{"formula": "clean Si(001)-2x1, Sb top layer", "case": "reaction Pb (adatom) + Sb (top layer) → Pb (top layer) + Sb (adatom) (incorporation of an adatom), slab model with a 2.36 nm² lateral cell", "xc": "r2SCAN+rVV10", "remark": "includes a rearrangement of the surface", "d_avg(Pb–host) for the bonds of top-layer Pb [Å]": 3.00}